Simulation summary

CdP2O6N2H6 (space group P3), (21-30) face by r2SCAN+D4 → surface energy 0.75 J/m2
LiCrHfS4 (space group Imma) by HSE06 → theoretical E_gap 2.16 eV
Ca7Cd4Sb4Te5 (space group P-3m1), neutral Te vacancy (V(Te)), tellurium chemical potential at its upper limit by r2SCAN+rVV10 → formation energy E_f 4.62 eV
LuScO2 (space group R-3m), (01-12) face by r²SCAN → electron work function 2.48 eV
Li2MgNi3O8 (space group R-3m) by HSE06 → theoretical min. direct gap 2.90 eV
CaMg2Mn2(CN2)5 (space group C2/m) by HSE06 → theoretical min. direct gap 4.14 eV
TaMnCoAl (space group F-43m) by r²SCAN → calculated density 10.42 g/cc, decomposition energy ΔEd (compound minus competing phases) 59 meV per atom, crystal binding energy relative to isolated atoms 5.19 eV atom⁻¹
RuPdSi2 (space group P21) by r²SCAN → volume per atom 13.2 Å3/atom
NaPt8 (space group P3m1) by r²SCAN → calculated density 19.13 g/cc, crystal binding energy relative to isolated atoms 5.26 eV atom⁻¹, total DOS at the Fermi energy 1.271 per eV per atom
Be4Ga4SbAs3Te4 (space group P222_1) by r2SCAN+rVV10 → shallow-donor binding energy in the hydrogenic effective-mass approximation 37.2 meV, donor Bohr radius 17.1 Å, effective static dielectric constant seen by a point charge 11.2
CeBC (space group Cmcm), (111) face, slab: large by r²SCAN → r²SCAN ΔE_ads(H) -0.74 eV
Ru3Nb5O16 (space group P1), (01-1) face by r²SCAN → surface energy 1.38 J/m2
Hf2MnAl3 (space group R-3m) by r2SCAN, from the Fermi surface → mean plasma energy ħω_p 2.24 eV
Rh2TiTe7 (space group Pmmn) by r2SCAN+D4 → theoretical E_gap 0.00 eV
calcite-type GaBO3 by HSE06 → smallest HSE06 direct gap between the first and second conduction bands near the band edge (up to 5 eV) 2.19 eV
AcAsS (space group Pnma), (211) surface by r²SCAN → surface energy 0.66 J/m2